{"formula": "BaPdAsO₆", "sg": "P312", "xc": "DFT-r2SCAN", "interband imaginary permittivity ε″ at 0.5 eV": 7.2, "interband imaginary permittivity ε″ at 0.75 eV": 5.2, "interband imaginary permittivity ε″ at 1 eV": 3.5, "interband imaginary permittivity ε″ at 1.25 eV": 3.2, "interband imaginary permittivity ε″ at 1.5 eV": 2.2, "interband imaginary permittivity ε″ at 2 eV": 0.47}
{"formula": "Mg(H₂PO₄)₂·2H₂O", "sg": "P2₁/c", "xc": "r2SCAN+rVV10", "b-axis hole mass m_h,b [m_e]": 12, "effective mass of holes in a direction inclined at 21° to [101] [m_e]": 14, "effective mass of holes in a direction inclined at 11° to [101̄] [m_e]": 30}
{"formula": "KPdHfF7", "sg": "Pnna", "xc": "DFT-r2SCAN", "Hf quadrupolar coupling constant C_Q (absolute value) [MHz]": 791, "maximum hafnium nuclear quadrupole resonance (NQR) frequency [MHz]": 153}
{"formula": "InAsSe3", "sg": "Cmc21", "xc": "r2SCAN+rVV10", "average Bader volume per In atom [Å3]": 16.8, "average Bader volume per As atom [Å3]": 17.9, "average Bader volume per Se atom [Å3]": 29.6}
{"formula": "CmCrPo2O", "sg": "C2/m", "xc": "DFT-r2SCAN", "mean atomic basin volume of curium from Bader analysis [Å3]": 19.9, "average Bader volume per Cr atom [Å3]": 12.9, "average Bader volume per Po atom [Å3]": 37.2, "average Bader volume per O atom [Å3]": 12.8}
{"formula": "Sc₁₀C₃Bi₄", "sg": "I4/mmm", "xc": "DFT-r2SCAN", "real part of the dielectric function at 633 nm": 4.5, "imaginary relative permittivity (2nk) at 633 nm": 8.1}
{"formula": "TiCuAu₄", "sg": "Pmmm", "xc": "DFT-r2SCAN", "modulus of the Ti atomic spin moment with SO coupling [μ_B]": 0.60}
{"formula": "Cs₂Au₂SeS", "sg": "Amm2", "xc": "r2SCAN+rVV10", "electron DOS effective mass [m_e]": 0.79, "effective conduction band density of states (300 K) [per cm³]": 1.7e+19, "energy separation to the next conduction band [eV]": 0.16, "hole mass [m_e]": 1.0, "hole density-of-states effective mass [m_e]": 1.2, "effective density of states in the valence band at room temperature [per cm³]": 3.3e+19}
{"formula": "Fr₂NaAcI₆", "sg": "Fm3̄m", "xc": "r2SCAN+rVV10 shifted to the HSE06 gap", "photon energy at which the direct absorption coefficient reaches 10 μm⁻¹ [eV]": 4.94, "linear absorption coefficient (direct transitions, 589 nm) [per μm]": 0.00, "maximum theoretical PV efficiency for a 0.5-micrometer-thick absorber (direct absorption only) [%]": 0.0}
{"formula": "YMg5Ag2", "sg": "Immm", "xc": "DFT-r2SCAN", "unscreened plasma energy of the conduction electrons [eV]": 5.38, "minimum Drude plasma frequency over polarization directions [eV]": 5.14, "lowest plasmon excitation energy [eV]": 10.19, "Q_LSP (−ε′/ε″) at 633 nm": 0.72, "fraction of incident sunlight absorbed by an opaque specimen [%]": 28, "luminous transmittance of a 10 nm thick film [%]": 25}
{"formula": "Ca₂AuTe", "sg": "Cmcm", "xc": "r2SCAN+rVV10", "per-atom electron population of the occupied Au(5d) states": 9.8, "DOS-weighted average of E − E_F over occupied Au 5d states [eV]": -4.77, "per-atom electron population of the occupied Te(5s) states": 1.8, "DOS-weighted average of E − E_F over occupied Te 5s states [eV]": -11.69, "per-atom electron population of the occupied Te(5p) states": 5.4, "DOS-weighted average of E − E_F over occupied Te 5p states [eV]": -3.26}
{"formula": "K₂NbO₂F₃", "sg": "Pnma", "xc": "r2SCAN shifted to the HSE06 gap", "photon energy at which the direct absorption coefficient reaches 1 μm⁻¹ [eV]": 4.75, "calculated absorption edge offset above E_g [eV]": 0.00, "photon energy at which the direct absorption coefficient reaches 10 μm⁻¹ [eV]": 5.00, "linear absorption coefficient (direct transitions, 589 nm) [per μm]": 0.00, "maximum theoretical PV efficiency for a 0.5-micrometer-thick absorber (direct absorption only) [%]": 0.0}
{"formula": "C₅H₄N₄O", "sg": "P2₁/c", "xc": "r2SCAN+rVV10", "average QTAIM charge of C [e]": 0.41, "average QTAIM charge of H [e]": 0.25, "average QTAIM charge of O [e]": -0.73, "average QTAIM charge of N [e]": -0.57}
{"formula": "La₄Y₃MgTe₈", "sg": "R3̄m", "xc": "r2SCAN+rVV10", "R at λ = 450 nm [%]": 16, "R at λ = 550 nm [%]": 17, "R at λ = 633 nm [%]": 27, "R at λ = 650 nm [%]": 28}
{"formula": "La5CuAg4", "sg": "P4/mmm", "xc": "DFT-r2SCAN", "density of states at the Fermi level [per eV per atom]": 0.78}
{"formula": "NiCr(PO₄)₂", "sg": "P2₁/m", "xc": "r2SCAN+U", "shortest P–O bond length [Å]": 1.49, "shortest Cr–O bond length [Å]": 1.83, "shortest Ni–O bond length [Å]": 1.95}